* KMgAs [P4/nmm]: derived from the RPA on a second structure type (on r2SCAN's orbitals) absolute RPA energy difference from the half-Heusler form 382 meV per atom